Simulation summary

Compound	Symmetry	Case	Functional	Remark	Result
Cu-Au-Sn compound CuAuSn	I4/mmm, No. 139	-	PET-OMat-S (machine-learned potential)	-	V/N 18.7 A^3/atom
Hf3S5Se	Cm, No. 8	nanosheet, 1 ML	PBE+D3(BJ)	-	average nearest-neighbor distance 2.553 Å; thickness d from the bottommost to the topmost atom 3.108 Å; unit-cell parameter a 3.639 Å; b-axis lattice constant 18.88 Å
ordered CdS0.25Te0.75	Pmm2, No. 25	-	DFT (LDA)	-	G_Hill 15.68 GPa; VRH-averaged elastic modulus E 42.59 GPa; highest zone-center phonon frequency of the computed cell 266.3 cm^-1; ν_VRH 0.358; longitudinal sound velocity v_l (polycrystalline) 3.479 km s⁻¹; transverse elastic wave velocity in the polycrystal 1.635 km s⁻¹
Ru-Pt-Ni compound Ru2PtNi	C2/m, No. 12	(010) slab, film thickness 4.0 Å	r2SCAN+rVV10	doubtful: it includes the strain energy of another functional's geometry	E_surf 3.00 J/m^2